formula & space group & system & functional & remark & highest zone-center phonon frequency [cm-1] \\
\hline
Ag$_{4}$Cu & I4/mmm & - & PET-OMat-S (machine-learned potential) & without LO-TO splitting & 181 \\
La$_{2}$Ag$_{4}$ZnIn$_{3}$ & Amm2 & under +2.25% shear between [100] and [010] & r2SCAN & without LO-TO splitting & 218 \\